Simulation summary

* (001) B1 HfN surface, 6.8 Å thin film: PW91 work function Φ 2.36 eV [expt.: HfN (Fm-3m): work function = 3.7 eV]
* (100) ordered Hf0.5Zr0.5TiN surface (#65), 10.4 Å thin film: r²SCAN work function Φ 3.63 eV
* CuS2 (Pa-3), (001) surface, 11.4 Å film: LDA work function Φ 5.24 eV
* (11-20) hcp Al surface (#194), 9.9 Å thin film: GGA-PBEsol work function Φ 4.11 eV [expt.: Al (Fm-3m): work function = 4.3 eV (approximate)]
* (0001) rhombohedral Bi surface (#166), 7.8 Å thin film: GGA-PBE work function Φ 3.88 eV [expt.: Bi (R-3m): work function = 4.22 eV (relatively uncertain value, photoemission)]
* (11-20) Ag2 Al1 Cu2 surface (#160), 8.4 Å thin film: GGA-PBE work function Φ 4.26 eV
* (11-20) Pt1 Sb2 surface (#164), 3.9 Å thin film: GGA-PBEsol work function Φ 4.66 eV
* Cu1 Y1, (110) slab, ~7 Å thick, outermost Y replaced by Zn: LDA work function Φ 4.46 eV
* (10-10) Br3 Cs1 Zr1 surface (#194), 20.7 Å thin film: WC work function Φ 2.47 eV
* (100) Ge2 Si2 Ta1 Ti1 surface (#5), 4.2 Å thin film: GGA-PBE work function Φ 4.45 eV
* (100) Mo3 Nb2 surface (#12), 13.0 Å thin film: r²SCAN work function Φ 4.00 eV
* γ′-Ni3Al (Pm-3m), (111) surface, 4.1 Å film: GGA-PBEsol work function Φ 4.96 eV
* TiIrSi2 (P21/m), (010) surface, 8.0 Å film: GGA-PBE work function Φ 4.63 eV
* TaNbAsP (Imm2), (010) surface, 8.5 Å film: r²SCAN work function Φ 4.72 eV
* (100) Si2 Ta1 Ti1 surface (#71), 5.3 Å thin film: GGA-PBE work function Φ 4.26 eV
* ZrBr (R-3m), sheet, 1 layer: r²SCAN (remark: doubtful) work function Φ 3.40 eV
* (110) Al1 Au1 Mn2 surface (#47), 6.7 Å thin film: GGA-PBE work function Φ 4.53 eV
* Ge1 S1 Se1, In substituting for Ge (next to 2 S and 4 Se) in a sheet, 1 of 16 replaced: r2SCAN+D3(BJ)-ATM work function Φ 6.08 eV
* (010) Ni1 Pt1 Zr2 surface (#38), 10.1 Å thin film: GGA-PBEsol work function Φ 3.80 eV
* PdNi (R-3m), (10-10) surface, 4.6 Å film: LDA work function Φ 5.12 eV
* C1 Hf1, (001) slab, ~12 Å thick: r²SCAN work function Φ 4.11 eV
* (010) ordered W0.75Mo0.25Si2 surface (#65), 3.9 Å thin film: GGA-PBE work function Φ 4.50 eV
* (111) Ni1 Si2 surface (#225), 9.3 Å thin film: GGA-PBEsol work function Φ 4.54 eV [expt.: Ni1 Si2 (Fm-3m): work function = 5.03 eV]
* (100) Bi1 O2 Te1 Y1 surface (#107), 5.8 Å thin film: GGA-PBEsol (remark: doubtful) work function Φ 4.37 eV